low-density a-InGaZnO$_4$ model with ρ = 5.53 g·cm⁻³, O atom (neighbours In at 2.15 Å (which has 6 O), In at 2.22 Å (6 O), Zn at 2.26 Å (3 O), In at 2.45 Å (5 O), In at 2.46 Å (6 O); 2.69 Å from the defect) at an O vacancy holding one H (charge 0; as H on metal; the missing O was bonded to 1 In and 2 Zn; nearest metals Zn at 1.3 Å, Zn at 2.1 Å, In at 2.1 Å, Ga at 3.1 Å and Zn at 3.7 Å) by LAK on r²SCAN geometries (remark: a learned potential made the glass; it may ionize in a larger cell; this form is never the stable one in HSE06) -> net s spin on the atom (in its PAW sphere) 0.015 electrons, net p spin on the atom (in its PAW sphere) 0.082 electrons